First-principles data

BaBi4Br2O6 in I4/mmm; r2SCAN+rVV10; shear modulus of elasticity 28.9 GPa; modulus of elasticity 72.1 GPa; Poisson's ratio 0.25; crystallographic density Dx 8.03 g/cm^3; bulk modulus B 37.1 GPa; Ranganathan–Ostoja-Starzewski anisotropy index 1.9
Mg2Pd2Sn in P4/mbm; r²SCAN; shear modulus of elasticity 32.2 GPa; modulus of elasticity 86.5 GPa; Poisson's ratio 0.34; crystallographic density Dx 7.06 g/cm^3; bulk modulus B 87.4 GPa; Ranganathan–Ostoja-Starzewski anisotropy index 1.3
Gd3NbO7 in P-1; r²SCAN; shear modulus of elasticity 80.9 GPa; modulus of elasticity 208 GPa; Poisson's ratio 0.28; crystallographic density Dx 7.43 g/cm^3; bulk modulus B 158 GPa; Ranganathan–Ostoja-Starzewski anisotropy index 0.18
As2MnS5Tl2 in Cmce; r²SCAN; shear modulus of elasticity 12.0 GPa; modulus of elasticity 30.0 GPa; Poisson's ratio 0.25; crystallographic density Dx 5.12 g/cm^3; bulk modulus B 19.8 GPa; Ranganathan–Ostoja-Starzewski anisotropy index 0.32